monoclinic Na2Pb3S4(31-2) surface [C2/m, no. 12] | r2SCAN+rVV10 | ionization potential 4.55 eV
triclinic ordered Hf0.875Ti0.125O2 [P-1, no. 2], vanadium substitutional on Hf | r2SCAN, against HSE06's band edges | donor ionization energy ΔED from the conduction band edge 2.58 eV | defect acceptor level above the valence band edge 2.49 eV | deepest defect level measured from the nearest band edge 2.08 eV
ZnPdPt2O6 [Cmmm] | r²SCAN | density ρ 9.80 g/cc | energy above the lowest-energy combination of other phases -34 meV/atom | crystal binding energy relative to isolated atoms 4.26 eV atom⁻¹
tetragonal AgCd2AlSe4 [I-42m, no. 121] | DD-RSH-CAM with spin-orbit coupling | theoretical DD-RSH-CAM Eg(min. direct) − Eg(fundamental) 0.00 eV
hexagonal InGaO3 [P6_3/mmc, no. 194] | the study of doping limits (r2SCAN+rVV10, against HSE06's band edges) | n-type doping limit below the conduction band minimum -1.61 eV | VBM-referenced Fermi energy at the hole-doping limit 1.11 eV
CaTi2O5 [Pbam], (101) surface | r²SCAN | surface energy σ 1.14 J/m²
alpha-potassium hydrogen difluoride | HSE | theoretical band-gap energy 9.54 eV
tetragonal NbVO5 [P4/nmm, no. 129] | an optimally tuned hybrid with spin-orbit coupling | theoretical band-gap energy 3.43 eV
hexagonal Hf3SiC2(10-10) surface [P6_3/mmc, no. 194] | r²SCAN | r²SCAN ΔE_ads(O) -2.164 eV
triclinic MnVO3 [P-1, no. 2] | r2SCAN+U | ΔHf -2.33 eV atom⁻¹
rhombohedral CdGaAsS [R3m, no. 160] | r2SCAN+rVV10 | average volume per atom 23.6 A^3/atom
orthorhombic Y2AlGe3(201) surface [Pnma, no. 62] | r²SCAN | workfunction 4.14 eV
triclinic Mg4AuTi5O16 [P1, no. 1] | r²SCAN | average volume per atom 11.1 A^3/atom
rhombohedral Hf13Ti26C26O [R-3, no. 148], spin-paired calculation | r²SCAN | ΔHf -0.91 eV atom⁻¹
triclinic Ca5Y3Mn3Ti5O24 [P1, no. 1] | r2SCAN+U | ΔHf -3.29 eV atom⁻¹
Al4SnO7 [Pmn21], interstitial Cl | r2SCAN, against HSE06's band edges | donor ionization energy ΔED from the conduction band edge 2.34 eV | defect acceptor level above the valence band edge 2.33 eV | deepest defect level measured from the nearest band edge 2.33 eV
triclinic ordered GaTe0.5S2.5 [P1, no. 1] | r2SCAN+rVV10 | average volume per atom 25.5 A^3/atom
monoclinic K2Co3V2O8(OH)2 [C2/m, no. 12] | r2SCAN+U | G-modulus 32 GPa | modulus of elasticity 83 GPa
HfNb2Mo [Immm] | r²SCAN | density ρ 10.48 g/cc | energy above the lowest-energy combination of other phases 15 meV/atom | density of states at the Fermi level 1.01 per eV per atom
orthorhombic Hf4NiN2 [Cmcm, no. 63] | r²SCAN | density ρ 13.17 g/cc | energy above the lowest-energy combination of other phases 0 meV/atom | crystal binding energy relative to isolated atoms 6.99 eV atom⁻¹ | density of states at the Fermi level 0.48 per eV per atom
low-pressure magnesium boron nitride | r²SCAN | density ρ 2.41 g/cc | energy above the lowest-energy combination of other phases 16 meV/atom | crystal binding energy relative to isolated atoms 4.71 eV atom⁻¹; vs experimental value: density = 2.39 g/cm³ (hexagonal, Mg3BN3(I), low-pressure phase)
cubic Y2V2O7 [Fd-3m, no. 227] | r²SCAN | average volume per atom 11.4 A^3/atom
hexagonal Y2CSe [P6_3/mmc, no. 194] | r2SCAN+rVV10 | average volume per atom 20.2 A^3/atom
monoclinic Y4N2Se2S [C2/m, no. 12], v_N[0] | r²SCAN | total magnetic moment difference (cell with one vacancy minus perfect cell) 0.00 Bohr magnetons